Computed values

Zr on Cu's site in amorphous Cu50Ta50, mean over sites / r²SCAN (remark: a learned potential made the glass) / QTAIM charge of Zr 1.09 e / Bader atomic volume of Zr 14.5 Å3 / local magnetic moment of Zr 0 Bohr magnetons / shortest interatomic distance from Zr 2.55 Å
monoclinic ZrO2, (C_O + C_O) complex, defect charge 0, O sites with CN = 4 (host O–Zr 2.15–2.27 Å) and CN = 3 (host O–Zr 2.05–2.16 Å) / r²SCAN / average Bader charge of 2 Zr atoms 2.1 Å from the defect center 2.43 e / q_Bader(O) for one atom 2.7 Å from the defect center -1.35 e / q_Bader(Zr) for one atom 2.8 Å from the defect center 2.62 e / q_Bader(O) for one atom 2.9 Å from the defect center (lower of 2 distinct values at this distance) -1.36 e / Bader charge of one O atom 2.9 Å from the defect center (higher value of the 2 types at that distance) -1.30 e / q_Bader(O) for one atom 3.0 Å from the defect center -1.36 e
Zr interstitial in a-Ru72B28, relaxed from the largest voids, site-averaged / r²SCAN (remark: a learned potential made the glass) / net atomic charge of Zr at its resting site from Bader analysis 1.70 e / volume assigned to zirconium at rest by Bader partitioning of the charge density 12.0 Å3 / μ(Zr) at the equilibrium site 0 Bohr magnetons / distance from Zr to its nearest neighbor at rest 2.46 Å
ordered Hf0.5Zr0.5O2 (Pc, #7), (C_O + La_Hf) complex, ferroelectric orthorhombic phase with alternating (001) planes of Hf and Zr, q = +1, at the O site neighboring 2 Hf at 2.12–2.24 Å and 2 Zr at 2.15–2.26 Å / r²SCAN / q_Bader(Zr) for one atom 2.7 Å from the defect center 2.53 e / q_Bader(Hf) for one atom 2.7 Å from the defect center 2.60 e / q_Bader(Zr) for one atom 2.8 Å from the defect center 2.56 e / q_Bader(O) for one atom 3.2 Å from the defect center -1.34 e / average Bader charge of 2 O atoms 3.3 Å from the defect center -1.32 e / q_Bader(O) for one atom 3.8 Å from the defect center -1.31 e